With r2SCAN+rVV10, we obtain for a freestanding (11-20)-oriented α-Ga2O3 (corundum structure, R-3c) film 2 cation layers thick (indexed on a 5.0 × 5.0 × 13.4 Å cell, bare) (remark: not checked against measurements; it may have no barrier to the lower form; only metastable) a longitudinal surface stress along the 5.33 Å edge of the surface cell (negative if compressive) of 0.59 N/m, a tension-positive surface stress at right angles to the cell's 5.33 Å side of 2.57 N/m and a magnitude of the shear component of the surface stress along the 5.33 Å axis of 1.46 N/m.